First-principles data

c-Si, Ge–S defect pair (Ge_Si–S_Si), charge +1, spin 1/2, about C3v symmetry, nucleus: Si with 3 Si at 2.35 Å and 1 Ge at 2.36 Å, 2.36 Å from the atom with the most spin, mean of 3 alike by HSE06 (remark: the isotropic part lacks core polarization) -> smallest-magnitude principal value of the ²⁹Si hyperfine tensor 10.9 MHz, ²⁹Si principal hyperfine coupling constant (intermediate in magnitude) 11.8 MHz, ²⁹Si principal hyperfine coupling constant of largest magnitude 12.7 MHz
4H-SiC, Al–Al defect pair (Al_Si–Al_Si), 4H polytype, charge -1, spin 1/2, on the hexagonal site of Si and the hexagonal site of Si, about Cs symmetry, nucleus: Si with 4 C at 1.87 to 1.90 Å, 4.77 Å from the atom with the most spin, mean of 2 alike by HSE06 (remark: rough, as it's sensitive to the k-mesh; the isotropic part lacks core polarization) -> smallest-magnitude principal value of the ²⁹Si hyperfine tensor 10.1 MHz, ²⁹Si principal hyperfine coupling constant (intermediate in magnitude) 18.8 MHz, ²⁹Si principal hyperfine coupling constant of largest magnitude 19.8 MHz
HfO2 (#29), Si–Ti defect pair (Si_Hf–Ti_Hf), charge -3, spin 3/2, about C1 symmetry, nucleus: Si with 3 O at 1.67 to 1.70 Å, part of the defect, 3.24 Å from the atom with the most spin by HSE06 (remark: a state with opposed spins is lower; the ground state is unsure; the electron may be partly the host's own; the isotropic part lacks core polarization) -> smallest-magnitude principal value of the ²⁹Si hyperfine tensor -520 MHz, ²⁹Si principal hyperfine coupling constant (intermediate in magnitude) -521 MHz, ²⁹Si principal hyperfine coupling constant of largest magnitude -581 MHz
β-Si3N4 (#176), Bi dopant on a Si site (Bi_Si), charge -2, spin 1/2, about Cs symmetry, nucleus: Si with 4 N at 1.71 to 1.74 Å, 5.66 Å from the atom with the most spin, mean of 2 alike by HSE06 (remark: the isotropic part lacks core polarization) -> smallest-magnitude principal value of the ²⁹Si hyperfine tensor -3.21 MHz, ²⁹Si principal hyperfine coupling constant (intermediate in magnitude) -3.27 MHz, ²⁹Si principal hyperfine coupling constant of largest magnitude -3.78 MHz
HfZrO4 (#7), Sc–Si defect pair (Sc_Hf–Si_Hf), polar orthorhombic phase, Hf and Zr in alternate (001) planes, charge 0, spin 1/2, about C1 symmetry, nucleus: Si with 6 O at 1.76 to 1.88 Å, part of the defect, 1.76 Å from the atom with the most spin by HSE06 (remark: a lower, rearranged state exists; the isotropic part lacks core polarization) -> smallest-magnitude principal value of the ²⁹Si hyperfine tensor 32.2 MHz, ²⁹Si principal hyperfine coupling constant (intermediate in magnitude) 33.9 MHz, ²⁹Si principal hyperfine coupling constant of largest magnitude 34.8 MHz
bixbyite In2O3 (#206), Si–Zn defect pair (Si_In–Zn_In), charge +1, spin 1/2, on the In site with 6 O at a mean 2.19 Å and the In site with 6 O at a mean 2.19 Å, about C1 symmetry, nucleus: Si with 4 O at 1.65 to 1.68 Å, part of the defect, 2.63 Å from the atom with the most spin by HSE06 (remark: a lower, rearranged state exists; the isotropic part lacks core polarization) -> smallest-magnitude principal value of the ²⁹Si hyperfine tensor 15.5 MHz, ²⁹Si principal hyperfine coupling constant (intermediate in magnitude) 16.9 MHz, ²⁹Si principal hyperfine coupling constant of largest magnitude 17.3 MHz
sinoite (Si2N2O), F–N defect pair (F_O–N_O), charge +1, spin 1/2, about Cs symmetry, nucleus: Si with 4 N at 1.70 to 1.74 Å, 1.7 Å from the atom with the most spin, mean of 2 alike by HSE06 (remark: the isotropic part lacks core polarization) -> smallest-magnitude principal value of the ²⁹Si hyperfine tensor 30.8 MHz, ²⁹Si principal hyperfine coupling constant (intermediate in magnitude) 33.2 MHz, ²⁹Si principal hyperfine coupling constant of largest magnitude 33.9 MHz
hexagonal La2O3 (#164), Si–Sr defect pair (Si_La–Sr_La), charge +1, spin 1/2, about C1 symmetry, nucleus: Si with 4 O at 1.65 to 1.67 Å, part of the defect, 3.4 Å from the atom with the most spin by HSE06 (remark: a lower, rearranged state exists; the isotropic part lacks core polarization) -> smallest-magnitude principal value of the ²⁹Si hyperfine tensor 1.82 MHz, ²⁹Si principal hyperfine coupling constant (intermediate in magnitude) 3.00 MHz, ²⁹Si principal hyperfine coupling constant of largest magnitude 3.24 MHz